{"compound": "clean (001) surface of silicon with 2×1 periodicity", "system": "reaction SbH3(g) → SbH2* + H* (dissociative adsorption) at the two atoms of one dimer (bare Si and bare Si), 2.36 nm² supercell", "method": "rev-vdW-DF2//r2SCAN+rVV10", "remark": "r2SCAN+rVV10 missed its lab check on barriers; a lower path may exist", "activation barrier from the adsorbed state [eV]": 0.49, "transition state energy with respect to the isolated reactants [eV]": -0.32, "activation energy of the reverse reaction [eV]": 2.11}
{"compound": "β-Si3N4(0001) with 6.0 OH and 6.0 NH per nm²", "system": "reaction O-H* + Ru(EtCp)(dmpd) → O-Ru(dmpd)* + EtCpH (Ru(EtCp)(dmpd) = (2,4-dimethylpentadienyl)(ethylcyclopentadienyl)ruthenium), 1.50 nm² cell", "method": "rev-vdW-DF2//r2SCAN+rVV10", "remark": "r2SCAN+rVV10 missed its lab check on barriers; the slab has a lower form", "Ea from the adsorbed state [eV]": 1.57, "TS energy relative to separated reactants [eV]": 0.70}
{"compound": "α-cristobalite SiO2(101) with 4.9 single silanols per nm²", "system": "reaction O-SiHCl2* + H → O-SiHCl* + HCl (ligand's removal by a hydrogen atom; following O-H* + SiHCl3 → O-SiHCl2* + HCl; the grafted Si is bonded to one O of the surface), 1.63 nm² cell", "method": "RPBE//r2SCAN+rVV10", "remark": "not checked against measurements", "Ea (from the adsorbed state) [eV]": 0.49, "ETS relative to the separated reactants [eV]": 0.57, "reverse barrier height measured from the adsorbed product state [eV]": 0.57, "overall barrier for reaction and desorption, taken as the largest uphill energy difference from any earlier to any later state [eV]": 0.57}
{"compound": "H-covered Si0.5Ge0.5(001)-2×1, strained to the lattice of Si (−2.0%)", "system": "reaction Ge2H6(g) + H* → GeH3* + GeH4(g) (exchange with a surface group; the molecule's Ge atom gives one of its own H atoms to the leaving group, and takes the surface's) at a surface Si atom, 2.36 nm² cell", "method": "HSE06-D3(BJ)//r2SCAN+rVV10", "remark": "not checked against measurements; a lower path may exist; one random arrangement of the alloy", "activation barrier from the adsorbed state [eV]": 1.88, "transition state energy with respect to the isolated reactants [eV]": 1.32, "reverse reaction barrier relative to the adsorbed product state [eV]": 1.83, "energetic span of the reaction path, desorption included (largest rise from any state to a later one) [eV]": 1.88}